First-principles data

amorphous SiO2 of ordinary density, built by bond switching, reaction Si-O + NH3 → Si-NH2 + H-O of one molecule with one Si-O bond, at the bond with the lowest transition state found | r2SCAN+rVV10 (remark: barely checked against measurements; the glass is a bond-switching model; probably about 0.2 eV too low, to judge by coupled cluster on molecules) | barrier height from the molecule's lowest-energy configuration adjacent to the bond: 1.04 eV
β-Si3N4(0001) with 6.0 NH2 and 6.0 NH per nm², reaction N-HfCl3* + NH3 + NH3 → N-HfCl2(NH2)* + NH3·HCl (co-reactant's ligand exchange; following N-H* + HfCl4 → N-HfCl3* + HCl; the grafted Hf is bonded to one N and three NH2 of the surface), 1.50 nm² cell | HSE06-D3(BJ)//r2SCAN+rVV10 (remark: r2SCAN+rVV10 missed its lab check on barriers) | activation energy with respect to the adsorbed reactant: 0.62 eV | apparent activation energy (TS relative to the separated reactants): -0.33 eV | reverse barrier height with respect to an intermediate: 0.47 eV
dimerized (100) face of Si0.5Ge0.5 (2×1 reconstruction, every dimer atom singly H-terminated), reaction Ge-H* + Ge2H6 → Ge-GeH2(GeH3)* + H2, in-plane cell area 1.22 nm² | rev-vdW-DF2//r2SCAN+rVV10 (remark: r2SCAN+rVV10 missed its lab check on barriers; a lower path may exist; one random arrangement of the alloy) | energy barrier with respect to the adsorbed state: 1.72 eV | apparent barrier (transition state vs. separated reactants): 1.38 eV
Mo(110) with 5.4 Cl per nm² on its terrace, etch step *MoOCl3 + *Cl → MoOCl4(g) (the Mo is an adatom, and takes Cl from the terrace), 1.12 nm² cell | r2SCAN+rVV10 (remark: not checked against measurements; the saddle may be that of another motion) | activation energy: 0.89 eV | reverse reaction barrier with the products still adsorbed: 0.07 eV | effective barrier including desorption, defined as the largest rise from any state to a later state: 6.34 eV
otherwise H-covered GaN(0001), strained by −3.0% in its plane, reaction NH2* + H* → NH3(g) (recombinative desorption) at two neighbouring top atoms (Ga-NH2 and Ga-H), H on three top atoms in four, 0.99 nm² cell | rev-vdW-DF2//r2SCAN+rVV10 (remark: r2SCAN+rVV10 missed its lab check on barriers; the surface rearranged as it relaxed) | activation energy: 1.58 eV | reverse activation barrier measured from the adsorbed final state: 0.44 eV | energetic span of the reaction path, desorption included (largest rise from any state to a later one): 2.75 eV
InP (110) surface, no adsorbates, etch step NF3(g) → F (on 1 In) + NF2 (on 1 P) (NF3 breaking its N-F bond), 1.47 nm² slab cell | ωB97M-V//r2SCAN+rVV10 (remark: not checked against measurements) | reaction barrier with respect to the adsorbed reactant: 0.34 eV | energy of the transition state relative to the isolated reactants: 0.07 eV | activation energy of the reverse reaction: 2.28 eV | largest cumulative energy rise between any state and a later one on the reaction pathway: 0.34 eV
bare (100) face of TiN, reaction SiMe2(nBu)(NMe2) → C8H20NSi* + H* (by C-H scission, with the H going to the surface's N; SiMe2(nBu)(NMe2) = butyl(dimethylamino)dimethylsilane), in-plane cell area 1.16 nm² | r2SCAN+rVV10 (remark: this method missed its lab check on barriers; crowded by its periodic images) | energy barrier with respect to the adsorbed state: 1.17 eV | apparent barrier (transition state vs. separated reactants): -0.36 eV
clean Re(0001) slab, etch step Cl2(g) → 2 Cl (each on 3 Re) (Cl2 breaking its Cl-Cl bond), 1.05 nm² slab cell | r2SCAN+rVV10 (remark: not checked against measurements; no saddle was found) | transition-state energy relative to the initial state of the path: 0.00 eV
Si(111) with every top Si atom bearing a single H, etch step (*Si)SiH2Cl + H2O(g) → *SiH + SiH2Cl(OH)(g) (H2O breaking the last Si-Si back bond), 1.15 nm² slab cell | RPBE//r2SCAN+rVV10 (remark: r2SCAN+rVV10 missed its lab check on barriers) | reaction barrier with respect to the adsorbed reactant: 1.34 eV | energy of the transition state relative to the isolated reactants: 1.38 eV | reverse reaction barrier with the products still adsorbed: 2.06 eV | effective barrier including desorption, defined as the largest rise from any state to a later state: 1.38 eV
W(110) (clean surface), reaction MoF6 → MoF6* (between the inhibitors) at a full inhibitor layer of acetylacetone (enol) (bound by Hacac → C5H7O2* + ½ H2; 2.7 per nm²), in-plane cell area 1.48 nm² | rev-vdW-DF2//r2SCAN+rVV10 (remark: not checked against measurements; the adsorbed precursor is ionized, so this holds only at about one per cell; the inhibitors move aside, over an unknown barrier; the top may be a constrained point on the way into the layer) | energy barrier with respect to the adsorbed state: 0.86 eV
amorphous HfO2 with 6.7 OH/nm², reaction SiMe3(NHSiMe3) → SiMe3* + NHSiMe3* (SiMe3(NHSiMe3) = hexamethyldisilazane), in-plane cell area 1.19 nm² | optB88-vdW//r2SCAN+rVV10 (remark: r2SCAN+rVV10 missed its lab check on barriers; one patch of a glass that a learned potential made) | energy barrier with respect to the adsorbed state: 1.27 eV | apparent barrier (transition state vs. separated reactants): 0.06 eV
borosilicate glass (BSG) with 4 B atoms per 15 Si atoms (Si30B8O72 cell), reaction B-O + H2O → B-OH + H-O of one molecule with one B-O bond, B–O scission at a site chosen as representative, 1.37 Å bond, target B bound to 3 O, leaving-group O shared by 1 B and 1 Si with a bridging angle of 130° | rev-vdW-DF2 on r2SCAN+rVV10 geometries (remark: barely checked against measurements; the glass is a bond-switching model; other bonds change too; probably about 0.2 eV too low, to judge by coupled cluster on molecules) | barrier height from the molecule's lowest-energy configuration adjacent to the bond: 1.36 eV
amorphous form of HfF4, ligand transfer F* + AlCl(CH3)2 → Cl* + AlF(CH3)2, which hands Cl to a top Hf atom (originally bonded to 6 F), 1.39 nm² slab cell | r2SCAN+rVV10 (remark: this method missed its lab check on barriers; a barrierless path may exist; a ligand has nearly transferred in the adsorbed state; a lower path may exist; much of the barrier may be the way back from a partly reacted state; one site of one small amorphous model) | reaction barrier with respect to the adsorbed reactant: 0.99 eV | effective barrier including desorption, defined as the largest rise from any state to a later state: 1.80 eV
amorphous Al2O3 with 7.2 OH/nm², reaction C2H5S* → C2H4 + S* + H* at a full inhibitor layer of ethanethiol (bound by EtSH + OH* → C2H5S* + H2O; 4.5 per nm²), in-plane cell area 1.11 nm² | rev-vdW-DF2//r2SCAN+rVV10 (remark: r2SCAN+rVV10 missed its lab check on layers' densities and losses; one patch of a glass that a learned potential made; the slab has a lower form) | activation barrier: 2.21 eV | ΔE_rxn to the adsorbed products: 1.85 eV | ΔE_rxn to the separated products: 1.93 eV | desorption energy E_des of the gas-phase product: 0.08 eV
amorphous MoO3 with an OH density of 4.1 nm⁻², as a model of native Mo oxide, reaction O-H* + HfCp2Me2 → O-Hf(C5H5)Me2* + CpH (HfCp2Me2 = bis(cyclopentadienyl)dimethylhafnium), in-plane cell area 1.46 nm² | r2SCAN+rVV10 (remark: this method missed its lab check on barriers; from a constrained structure, not a true saddle; one patch of a glass that a learned potential made) | energy barrier with respect to the adsorbed state: 1.00 eV | apparent barrier (transition state vs. separated reactants): 0.08 eV
amorphous SiOCN with 11% H (modelled as Si40O40N18C10H14), reaction Si-N + NH3 → Si-NH2 + H-N of one molecule with one Si-N bond, at one 1.77 Å bond picked as typical, with the attacked Si bonded to 1 O, 2 N and 1 C, and the leaving N to 3 Si at angles of 107° and 122° to the bond | r2SCAN on r2SCAN+rVV10 geometries (remark: barely checked against measurements; the glass is a bond-switching model; other bonds change too; probably about 0.2 eV too low, to judge by coupled cluster on molecules; includes the molecule's move from another atom, where it may react more easily; leaves out any barrier to the bond's final parting) | barrier height from the molecule's lowest-energy configuration adjacent to the bond: 2.00 eV
Cl-terminated Ge(100)-(2×1) (one Cl per dimer atom), etch step (*Ge)2(*GeCl)GeCl + H2O(g) → (*Ge)2(*GeCl)Ge(OH) + HCl(g) (H2O replacing Cl), A_cell = 1.28 nm² | r2SCAN+rVV10 (remark: this method missed its lab check on barriers) | reaction barrier measured from the adsorbed initial state: 0.87 eV | E(TS) − E(separated reactants): 0.28 eV | E(TS) − E(adsorbed products): 0.03 eV | overall reaction barrier, taken as the greatest climb from any state to a later one on the energy profile including desorption: 1.14 eV
AlN(0001) with every outermost Al atom capped by NH2 or NH3 in a 3:1 ratio, after MoCl5 reacts at N-H* to give N-MoCl4* and HCl, reaction MoCl4* + H2 → MoHCl3* + HCl, in-plane cell area 1.00 nm² | rev-vdW-DF2//r2SCAN+rVV10 (remark: not checked against measurements; the polar slab has an unscreened field; the precursor's own reaction is doubtful) | energy barrier with respect to the adsorbed state: 1.28 eV | apparent barrier (transition state vs. separated reactants): 1.27 eV | energy of the adsorbed products relative to the separated reactants: 0.63 eV | reaction energy from the separated reactants to the separated products: 1.05 eV | desorption energy E_des of the gas-phase product: 0.42 eV
otherwise hydrogen-terminated Si(001) 2x1 surface, reaction SiHCl3(g) → SiHCl2* + Cl* (dissociative adsorption; SiHCl2 goes to the Si atom and Cl to the Ga atom) at the two atoms of one dimer (bare Si and bare Ga), in-plane supercell area 2.36 nm² | HSE06-D3(BJ)//r2SCAN+rVV10 with a ωB97M-V cluster correction (remark: r2SCAN+rVV10 missed its lab check on barriers) | activation energy with respect to the adsorbed reactant: 0.64 eV | apparent activation energy (TS relative to the separated reactants): 0.12 eV | max(Ej − Ei) over all states i and later states j of the reaction path: 0.64 eV